DFT results

RPBE//rev-vdW-DF2 run on Al(CH₃O)I₂ adsorbate on Al₃Ta(110), Al-terminated (remark: the same calculation in rev-vdW-DF2 missed its lab check) finished: adsorbate binding energy (negative = attractive) = -1.94 eV, formation energy with Al(s), CH₄(g), H₂O(g), HI(g) and H₂(g) as reference species = -3.09 eV
HISS run on Si dangling bond (backed by three N) with added H near the interface of SiO2 on Si3N4 (model 2), 2.4 Å into the amorphous Si3N4 from interface 2 (remark: one site in one model; a lower structure may be missing; not checked against measurements) finished: reaction energy for defect passivation using H₂ molecules as source or sink of atoms, Fermi level at the middle of the amorphous Si₃N₄ band gap (exothermic negative) = -1.88 eV